Computed values

aqueous [CrOF5]⁻, octahedral, singlet | ωB97M-V/SMD//B3LYP-D4 with no outer waters | min. Cr-F Wiberg bond order (WBO) 0.42 | greatest Wiberg index W(Cr–F) 0.68 | WBI for the terminal Cr–oxo bond 2.10